Computed values

| Compound | Symmetry | Functional | Result |
|---|---|---|---|
| Na3SmSc2Te6 | C2/m | r2SCAN+rVV10 | average electron effective mass 0.60 mₑ |
| SrY2PtO6 | P2_1/c | DFT (r2SCAN) | mh at 3° to [100] 1.5 mₑ; hole effective mass along b 4.5 mₑ; mh at 3° to the (001) plane normal 7.7 mₑ |
| K2GaI5 | I4mm | r2SCAN+rVV10 shifted to the HSE06 gap | refractive index at 589 nm (E ⊥ c) 2.34; RI at 589 nm (along c) 2.00 |
| Y2ZrPt2 | P4/mbm | DFT (r2SCAN) | Bader partial charge averaged over Y sites 1.65 e; Bader partial charge averaged over Zr sites 0.94 e; Bader partial charge averaged over Pt sites -2.12 e |